vdW-DF gives a (110) slab of Fe3MnPdPt (space group No. 25) (film thickness 4.3 Å) a mean density of states in a window of roughly ±0.2 eV centred on EF of 0.861 states/eV per atom, a spin polarization P close to the Fermi level of -59.48 % and a maximum local spin moment of 3.946 μ_B. HSE06 gives a 2D sheet of SeTe2 an a-axis length of 4.060 Å and a z_max − z_min of the atomic positions of 3.395 Å. PBEsol predicts that a (001) slab of CoNi2Se4 (space group No. 12) (film thickness 15.9 Å) has a surface energy σ of 1.09 J/m². HSE12s gives a tin atom occupying a gallium lattice site (Sn_Ga) (site 1 of 5) in Ba2CuGa7 (space group No. 35) (1 out of 21) (remark: doubtful) a mean density of states in a window of roughly ±0.4 eV centred on EF of 0.295 states/eV per atom. PBEsol predicts that a (010) slab of FeN2 (space group No. 58) (film thickness 6.8 Å) has a mean density of states in a window of roughly ±0.2 eV centred on EF of 0.783 states/eV per atom. TM predicts that As substituting for Ge (site 5 of 6) in Sn5Ge6Si5 (space group P1) (1 in 12) (remark: doubtful: it includes the strain energy of another functional's geometry) has an energy of substitution of 0.31 eV. EAM (force field) gives Mo9W2 (space group No. 12) a lowest zone-centre optic mode frequency (negative when imaginary) of 89.07 1/cm. HISS predicts that SScSe (space group No. 2) (remark: doubtful) has an electron effective mass m* of 0.62 m_e.